Computed values

DFT-PBEsol run on Hf2Nb2CN2 (Imm2) (remark: without LO-TO splitting) finished: highest phonon wavenumber at q = 0 (without LO–TO splitting) = 632 cm^-1
PET-MAD-S 1.6 (machine-learned potential) run on ScTa5 (P-62m) finished: average volume per atom = 19 Å³/atom
hybrid DFT (HSE06) run on monoclinic BaMgB2O5 (C2) finished: lowest q = 0 optical phonon frequency ν_opt (minus sign if imaginary) = 102.2 cm^-1
DFT (r2SCAN) run on tetragonal VNi2Si2 (I4/mmm) (remark: without LO-TO splitting) finished: highest phonon wavenumber at q = 0 (without LO–TO splitting) = 588 cm^-1